Simulation summary

Q: What does r²SCAN+rVV10 give for AgAlGeTe$_{4}$ (I$\bar{4}$, tetragonal) (temp. 600 K)?
A: The phonon frequency below which 50% of the heat is carried for a grain size of 100 nm is 31 cm⁻¹ and the phonon frequency below which 90% of the heat is carried for a grain size of 100 nm is 59 cm⁻¹.

Q: What does HSE06+SOC give for electrons in the conduction band of MgGa$_{2}$TeO$_{6}$ (C2/c, monoclinic)?
A: The maximum S²σ/τ at 300 K is 6.5 ×10¹⁰ W/(m K² s), the maximum S²σ/τ at 600 K is 16 ×10¹⁰ W/(m K² s) and the maximum S²σ/τ at 900 K is 23 ×10¹⁰ W/(m K² s).

Task: estimate the HSE06+SOC result for As$_{2}$TeSe$_{2}$ (R$\bar{3}$m, rhombohedral).
Answer: Seebeck coefficient α at 300 K without doping -452 μV K⁻¹, Seebeck coefficient α at 600 K without doping -242 μV K⁻¹ and Seebeck coefficient α at 900 K without doping -168 μV K⁻¹

Task: estimate the DFT (r2SCAN) result for Pb$_{2}$Cu(BO$_{3}$)$_{2}$ (P2$_{1}$/c, monoclinic) (temp. 300 K).
Answer: median mean free path of heat-carrying phonons 18 nm, median group velocity of heat-carrying phonons 1.7 km/s and τ$_{median}$ of heat-conducting phonons 9.7 ps

Q: What does DFT (r2SCAN) give for BiScO$_{3}$ (Pnma, orthorhombic) (temp. 300 K)?
A: The phonon frequency below which 50% of the heat is carried for a grain size of 100 nm is 73 cm⁻¹ and the phonon frequency below which 90% of the heat is carried for a grain size of 100 nm is 286 cm⁻¹.

Task: estimate the DFT (r2SCAN) result for InAl2N3 (Cc).
Answer: maximum thickness-shear-mode (TSM) coupling coefficient k² 2.7 %, largest thin-film piezoelectric coefficient e$_{31}$,f 0.61 C m⁻² and max. energy harvesting FoM 4.4 GPa

Q: What does HSE06+SOC give for electrons in the conduction band of Cs$_{2}$LiScI$_{6}$ (P$\bar{3}$m1, trigonal)?
A: The S at carrier concentration 1e+18 cm⁻³ and T = 600 K is -705 μV K⁻¹, the S at carrier concentration 1e+19 cm⁻³ and T = 600 K is -507 μV K⁻¹, the S at carrier concentration 1e+20 cm⁻³ and T = 600 K is -313 μV K⁻¹ and the S at carrier concentration 1e+21 cm⁻³ and T = 600 K is -140 μV K⁻¹.

Q: What does r²SCAN and r²SCAN+rVV10 give for Sb$_{2}$TeS$_{2}$ (R3m, rhombohedral)?
A: The n (E ⊥ c) is 4.952 and the n (E ∥ c) is 3.561.

Task: estimate the HSE06+SOC result for Li2Sb (P-62c).
Answer: Seebeck coefficient S$_{a}$ of the undoped material at 300 K 25 μV K⁻¹, Seebeck coefficient S$_{a}$ of the undoped material at 600 K 52 μV K⁻¹, Seebeck coefficient S$_{a}$ of the undoped material at 900 K 79 μV K⁻¹, undoped thermopower at 300 K with ∇T along c 7 μV K⁻¹, undoped thermopower at 600 K with ∇T along c 8 μV K⁻¹ and undoped thermopower at 900 K with ∇T along c 9 μV K⁻¹

Q: What does r²SCAN+SOC give for Ag2InAlTe4 (I-4) (remark: The undoped crystal's own electrons and holes change the coefficient by 10 μV/K or more up to 10¹⁸ per cm³ at 900 K, and the second set's often at heavier doping and lower temperature too. Those values hang on the gap, and on giving electrons and holes the same relaxation time. r2SCAN usually makes a gap too narrow. HSE06 gives these bands a gap of 1.32 eV)?
A: The σ/τ at zero doping and T = 600 K is 0.00031 ×10¹⁸ per Ω m s and the σ/τ at zero doping and T = 900 K is 0.012 ×10¹⁸ per Ω m s.

Task: estimate the r²SCAN+SOC result for electrons in the conduction band of SrY$_{2}$GeN$_{4}$ (Cmcm, orthorhombic).
Answer: S at carrier concentration 1e+18 cm⁻³ and T = 900 K -568 μV K⁻¹, S at carrier concentration 1e+19 cm⁻³ and T = 900 K -372 μV K⁻¹, S at carrier concentration 1e+20 cm⁻³ and T = 900 K -191 μV K⁻¹ and S at carrier concentration 1e+21 cm⁻³ and T = 900 K -70 μV K⁻¹

Q: What does r²SCAN+rVV10 give for La2BiN (P4/nmm)?
A: The % change in a per 1% change in cell volume is 0.30 and the % change in c per 1% change in cell volume is 0.40.